DFT results

According to PBEsol, CoCuAl2 (space group P4/mmm) has an elastic constant C13 of 136.3 GPa, an elastic constant C33 of 184.4 GPa, an elastic constant C44 of 124.5 GPa, a Poisson's ratio (Hill average) of 0.289, a longitudinal speed of sound in a polycrystal of 6.580 km/s and a transverse speed of sound in a polycrystal of 3.587 km/s.
According to vdW-DF2, monoclinic HfTiMo₂C₄ (space group C2/m) (-3% [010] uniaxial strain) has a density of states within about 0.2 eV of the Fermi level of 0.283 states/eV per atom.
According to PET-OMAD-S (machine-learned potential), MgZnO2 (space group P4/mmm) (-1% uniaxial strain along [100]) has a volume of 9.5 Å³/atom.
According to PBEsol, Y2AlN3 (space group I4/mmm) has a volume of 12.8 Å³/atom.